Computed values

r2SCAN on HSE06 geometries gives a substitutional Mn impurity at the La site (Mn_La) in hexagonal lanthanum oxide (charge 0, spin 2, about C1 symmetry, nucleus: La with 7 O at 2.35 to 2.73 Å, 3.38 Å from the atom with the most spin, mean of 2 alike) (remark: hardly checked against measurements for such a metal; the isotropic part lacks core polarization) an isotropic part of the ¹³⁹La hyperfine tensor of 4.29 MHz and a b(¹³⁹La) (A∥ = a_iso + 2b) of 0.54 MHz.